1. intermetallic Rh2Sn3 (space group P63/mmc), (11-20) surface plane, 4.2-Å-thick slab: HSE06 hybrid DFT vacuum work function 4.45 eV
2. Ni3InN (nickel indium nitride) (space group Pm-3m), Zn_{In} defect, site fraction 1/8: optB88-vdW (remark: doubtful: it includes the strain energy of another functional's geometry) substitutional energy -0.26 eV
3. La2WO6 (lanthanum tungsten oxide) (space group P21/c), neutral H_{i} defect, 36 atoms per supercell, pure elements as reference: r2SCAN meta-GGA defect formation enthalpy ΔH_f 0.57 eV
4. Pb3S2Se (space group P4/mmm), neutral V_{Pb} defect (next to 6 S), 24 atoms per supercell, pure elements as reference: PET-OMAD-S (machine-learned potential) defect formation enthalpy ΔH_f 2.31 eV